formula	space group	system	method	remark	energy of formation [eV per atom]
Ge2NBr	No. 31	2D slab, 1 layer	DFT (LDA)	doubtful: it includes the strain energy of another functional's geometry	-0.23
intermetallic Li3In	No. 225	-	DFT-PBE	-	-0.25
PtPdSi (platinum palladium silicide)	No. 119	-	PW91	doubtful: it includes the strain energy of another functional's geometry	-0.61
intermetallic Ba2HgBi2	No. 72	-	DFT-PBE	doubtful: it includes the strain energy of another functional's geometry	-0.72